Formula	Case	Functional	Remark	Result
180° domain wall on the (10-10) plane in wurtzite ZnO	the zigzag inversion boundary IDB*, at +2% biaxial strain across the polar axis	r2SCAN+rVV10	-	mean bond length d_av of Zn away from the domain wall 1.981 angstrom; mean Zn bond length at the domain wall 1.982 angstrom; mean Zn bond length at the transition state for domain-wall motion 2.000 angstrom
α-PbO2-type TiO2 with 2 Zn for Ti and 2 O vacancies in 8 formula units	lowest arrangement found, stress-free, space group P1	r2SCAN+rVV10	not checked against measurements; the α-PbO2-type cell is probably only metastable; the α-PbO2-type cell is partly reconstructed; the α-PbO2-type cell's phonons weren't tested	mean distance between zinc and its coordinating neighbours 1.941 angstrom; effective number of neighbours coordinating zinc 3.9; mean distance between titanium and its coordinating neighbours 1.925 angstrom; effective number of neighbours coordinating titanium 5.4
180° domain wall on the (31-40) plane in wurtzite ZnS	an IDB* with a kink every 3½ cells, whose step moves those kinks, at -4% biaxial strain across the polar axis	r2SCAN+rVV10	-	mean bond length d_av of Zn away from the domain wall 2.287 angstrom; mean Zn bond length at the domain wall 2.279 angstrom; mean Zn bond length at the transition state for domain-wall motion 2.275 angstrom
180° domain wall on the (11-20) plane in wurtzite Zn0.667Mg0.333O	the armchair inversion boundary, one random arrangement of 240 sites	r2SCAN+rVV10	-	mean bond length d_av of Zn away from the domain wall 1.971 angstrom; mean bond length d_av of Mg away from the domain wall 1.961 angstrom; mean Zn bond length at the domain wall 1.971 angstrom; mean Mg bond length at the domain wall 1.958 angstrom